When hexagonal YTi3 (P63/mmc) is calculated with DFT-r2SCAN, the Y 4d partial density of states at the Fermi level per eV per Y atom is 0.46 and the Ti 3d partial density of states at the Fermi level per eV per Ti atom is 0.92.